Calculated properties

HSE06 hybrid DFT gives La_Si near the interface of SiO₂ with the polar (0001) and (000-1) faces of 4H-SiC (4H-SiC(000-1)/SiO₂, C face, interface 2, 0.9 Å inside the SiC, site coordination 4 C) (remark: one site in one model; includes a wider rearrangement of the stack) an effective electron correlation energy, U_eff, of the defect in charge state 0 of 1.04 eV. HSE06 hybrid DFT gives an O vacancy near the interface of amorphous Al2O3 on amorphous SiO2 (3.2 Å into the amorphous Al2O3 from interface 2, at a site bonded to 3 Al) (remark: one site in one model; not converged with the cell's size; this method missed its lab check) an effective electron correlation energy, U_eff, of the defect in charge state 0 of 2.56 eV. HISS predicts that H interstitial near the amorphous HfO₂/amorphous Al₂O₃ interface (on the a-Al₂O₃ side, 1.9 Å from interface 1, bonds: 1 O at charge +1, 2 Al at charge -1) (remark: one site in one model; the H stays a proton, with its electrons on the stack's own atoms; not converged with the cell's size; the same calculation in HSE06 missed its lab check) has an effective electron correlation energy, U_eff, of the defect in charge state 0 of -3.16 eV. r2SCAN meta-GGA predicts that a Ge dangling bond (backed by three Ge) near the interface of GeO2 on Ge(110) (0.9 Å into the Ge from interface 1) (remark: one site in one model; the same calculation in HSE06 failed its lab check on Si and SiC) has an effective electron correlation energy, U_eff, of the defect in charge state 0 of 0.30 eV. TASK predicts that an Al vacancy near the interface of SiO2 on the polar faces of Al0.25Ga0.75N (0.6 Å into the Al0.25Ga0.75N from interface 1, the metal face, (0001), of Al0.25Ga0.75N against SiO2, at a site bonded to 3 N + 1 O) (remark: one site in one model; includes a wider rearrangement of the stack; the defect moves or rebonds away from this site; not converged with the cell's size; the same calculation in HSE06 missed its lab check) has an effective electron correlation energy, U_eff, of the defect in charge state +2 of 0.47 eV. HISS predicts that O_i close to the Si(110)–SiO₂ boundary (d = 1.2 Å into Si from interface 2, 2-fold Si coordination for q = 0, 2-fold for q = -2) (remark: one site in one model; its rebonding leaves an atom further out short of a bond; a charge may be bound only by the small cell; the same calculation in HSE06 missed its lab check) has an effective electron correlation energy, U_eff, of the defect in charge state -1 of -3.01 eV. HSE06 hybrid DFT gives Si on Hf's site near the interface of monoclinic HfO2(001) on amorphous SiO2 (interface 1 + 5.8 Å into m-HfO₂, 7 oxygen neighbours) (remark: one site in one model; includes a wider rearrangement of the stack; involves a charge at which the stack's own anions bond to each other; its depth differs with its charge; this method missed its lab check) an effective electron correlation energy, U_eff, of the defect in charge state +1 of -0.65 eV. TASK gives a Ga vacancy near the interface of pseudomorphic Al0.5Ga0.5N on GaN(0001) (1.6 Å into the Al0.5Ga0.5N from interface 1, the Ga face, (0001), of GaN against Al0.5Ga0.5N, at a site bonded to 4 N) (remark: one site in one model; the defect moves or rebonds away from this site; a broken-symmetry spin state; the same calculation in HSE06 missed its lab check) an effective electron correlation energy, U_eff, of the defect in charge state +2 of -0.77 eV and an effective electron correlation energy, U_eff, of the defect in charge state +1 of 0.36 eV. r2SCAN+rVV10 gives a vacant O site near the amorphous Al₂O₃/monolayer MoS₂ interface (2.6 Å deep in the a-Al₂O₃ layer measured from interface 2, bonded to 3 Al) (remark: one site in one model; a nearby site is lower; a lower state of another sort isn't counted; not converged with the cell's size; a lower structure may be missing; the same calculation in HSE06 missed its lab check) an effective electron correlation energy, U_eff, of the defect in charge state +1 of 0.44 eV. TASK predicts that a silicon vacancy (V_Si) in the vicinity of the Si(001)-Al₂O₃ interface (Si side of interface 1 (upper Si(001) face adjoining Al₂O₃), depth 8.6 Å, site with 4 Si neighbors) (remark: one site in one model; a nearby site is lower; a lower state of another sort isn't counted; the same calculation in HSE06 missed its lab check) has an effective electron correlation energy, U_eff, of the defect in charge state +1 of 0.50 eV. r2SCAN meta-GGA predicts that interstitial H near the interface of SiO2 on Si0.75Ge0.25(110) strained to Si (0.4 Å into the amorphous SiO2 from interface 1, bonded to 1 Si at charge +1, bonded to 1 Si at charge -1) (remark: one site in one model; its rebonding leaves an atom further out short of a bond; the same calculation in HSE06 missed its lab check) has an effective electron correlation energy, U_eff, of the defect in charge state 0 of -0.94 eV. HSE06 hybrid DFT predicts that a Ga vacancy near the interface of HfO2 on GaAs(110) (7.1 Å into the GaAs from interface 2, the lower (110) face of GaAs against HfO2, at a site bonded to 4 As) (remark: one site in one model; the defect moves or rebonds away from this site; this method missed its lab check) has an effective electron correlation energy, U_eff, of the defect in charge state +2 of -0.59 eV, an effective electron correlation energy, U_eff, of the defect in charge state +1 of 1.09 eV, an effective electron correlation energy, U_eff, of the defect in charge state 0 of -0.76 eV and an effective electron correlation energy, U_eff, of the defect in charge state -1 of 0.27 eV. HISS gives interstitial H near the SiO₂/Si₀.₅Ge₀.₅(001) interface, with the Si₀.₅Ge₀.₅ strained to Si (d = 0.6 Å from interface 1 into a-SiO₂, bonding: 2 Si (q = +1), 1 Si (q = -1)) (remark: one site in one model; its rebonding leaves an atom further out short of a bond; the same calculation in HSE06 missed its lab check) an effective electron correlation energy, U_eff, of the defect in charge state 0 of -0.07 eV. r2SCAN meta-GGA gives interstitial O near the interface of ZrO2/SiO2 on Si(001) (1.5 Å into the amorphous SiO2 from interface 3, the second interface of SiO2 with ZrO2, bonded to 1 O + 1 Si at charge 0, bonded to 2 Si at charge -2) (remark: one site in one model; not converged with the cell's size; the same calculation in HSE06 missed its lab check) an effective electron correlation energy, U_eff, of the defect in charge state -1 of -0.66 eV. TASK predicts that an Al vacancy near the interface of pseudomorphic Al0.25Ga0.75N on GaN(0001) (6.1 Å into the Al0.25Ga0.75N from interface 2, the N face, (000-1), of GaN against Al0.25Ga0.75N, at a site bonded to 4 N) (remark: one site in one model; the defect moves or rebonds away from this site; the same calculation in HSE06 missed its lab check) has an effective electron correlation energy, U_eff, of the defect in charge state +3 of 1.17 eV. HSE06 (relaxed in HSE06) gives self-trapped holes (a peroxide at charge +2) in amorphous InGaZnO4 (cooled at 270 K/ps) (average for sites at the top of the valence band) (remark: a learned potential made the glass; not checked against measurements, and a related check on crystals missed) an effective correlation energy U of -0.32 eV. HISS gives V_N defect in the interface region of Si₃N₄ on Si(111) (0.8 Å deep in the a-Si₃N₄ layer measured from interface 1, bonded to 3 Si) (remark: one site in one model; the same calculation in HSE06 missed its lab check) an effective electron correlation energy, U_eff, of the defect in charge state 0 of -0.47 eV. r2SCAN meta-GGA gives V_P near the Al₂O₃/InP(001) interface with In termination (1.9 Å into the InP from interface 2, the lower cation-terminated (001) face of InP against Al2O3, at a site bonded to 4 In) (remark: one site in one model; includes a wider rearrangement of the stack; the same calculation in HSE06 missed its lab check) an effective electron correlation energy, U_eff, of the defect in charge state -1 of -0.25 eV. r2SCAN meta-GGA predicts that V_N defect in the interface region of Si₂N₂O on Si(001) (0.2 Å into the Si from interface 1, at a site bonded to 3 Si) (remark: one site in one model; the defect moves or rebonds away from this site; the same calculation in HSE06 missed its lab check) has an effective electron correlation energy, U_eff, of the defect in charge state 0 of 0.19 eV. HISS gives an extra carbon atom in an interstitial position near the Al₂O₃/SiC(0001) boundary (4H polytype) (1.7 Å inside the a-Al₂O₃ layer, measured from interface 2 with the C-face (000-1) of 4H-SiC, charge 0: bonded to 1 Al + 2 O, charge -4: bonded to 2 Al + 1 O) (remark: one site in one model; includes a wider rearrangement of the stack; its rebonding leaves an atom further out short of a bond; involves a charge that breaks a bond of the interface's own; the defect moves or rebonds away from this site; not converged with the cell's size; the same calculation in HSE06 missed its lab check) an effective electron correlation energy, U_eff, of the defect in charge state -1 of 0.14 eV and an effective electron correlation energy, U_eff, of the defect in charge state -2 of 2.23 eV. HSE06 (relaxed in HSE06) predicts that O_i in amorphous In₂O₃ (site hosting a peroxo group at defect charge 0, one O bound to two In (2.21, 2.42 Å) and the other to three In (2.25, 2.32, 2.56 Å)) (remark: a learned potential made the glass; not checked against measurements, and a related check on crystals missed; one site in one model) has an effective correlation energy U of -0.33 eV. HSE06 (relaxed in HSE06) gives interstitial O in amorphous In-Zn oxide (In:Zn = 5:1) (at a site where it rests at charge 0 as a peroxide ion, with O bonded to In at 2.12 Å, In at 2.19 Å, and O bonded to In at 2.18 Å, In at 2.42 Å) (remark: a learned potential made the glass; not checked against measurements, and a related check on crystals missed; one site in one model) an effective correlation energy U of -1.16 eV. r2SCAN meta-GGA gives a Ga vacancy near the interface of HfO2 on GaN(0001) (4.2 Å into the GaN from interface 2, the N face, (000-1), of GaN against HfO2, at a site bonded to 4 N) (remark: one site in one model; the same calculation in HSE06 missed its lab check) an effective electron correlation energy, U_eff, of the defect in charge state -1 of 0.24 eV and an effective electron correlation energy, U_eff, of the defect in charge state -2 of 0.41 eV. HISS gives V_O near the a-SiO₂/β-Ga₂O₃(-201) interface (β-Ga₂O₃ side of interface 2, 1.7 Å deep, site bound to 3 Ga atoms) (remark: one site in one model; a nearby site is lower; a lower state of another sort isn't counted; includes a wider rearrangement of the stack; not converged with the cell's size; the same calculation in HSE06 missed its lab check) an effective electron correlation energy, U_eff, of the defect in charge state +1 of -0.02 eV.